Calculations on the recoil ejection of HfF5 from the surface of rearranged form of fluorinated monoclinic HfO2(-111), with F, then modified (O replaced by 2 F: 1.5 per nm²) (collective outward surface-normal recoil of 13.84 eV on HfF5 with its co-shared ligands, 2 Hf-O, 1 Hf-F and 5 F-Hf substrate bonds, Hf 3.77 Å below the highest atom, 1.31 nm² cell, 0 K, one trajectory) with r²SCAN molecular dynamics (remark: may be off, as the trajectory didn't conserve energy well) yield an increase in potential energy at t = 16.65 fs of 1.57 eV, an increase in potential energy at t = 36.7 fs of 3.13 eV, an increase in potential energy at t = 59.79 fs of 5.08 eV, an increase in potential energy at t = 86.22 fs of 7.59 eV, an increase in potential energy at t = 116.65 fs of 8.25 eV and an increase in potential energy at t = 142.63 fs of 8.17 eV.
Calculations on one impact of a neutral 25 eV Ar atom on H/Si(111) at 1 ML on top Si sites with 7.8 H atoms per nm² swapped for Cl (incident at 0° to the surface normal, trajectory 1.72 Å from Cl (height 2.1 Å above the top) and 1.72 Å from a top-level Si, 0 K slab, depth zero at the host's highest atom and increasing inward) with r²SCAN molecular dynamics (remark: one trajectory, not a mean) yield an increase in potential energy at t = 1.2 fs of -0.02 eV, an increase in potential energy at t = 7.1 fs of 0.04 eV, an increase in potential energy at t = 13 fs of 0.61 eV, an increase in potential energy at t = 19.1 fs of 2.86 eV, an increase in potential energy at t = 24.3 fs of 5.52 eV and an increase in potential energy at t = 25.7 fs of 5.93 eV.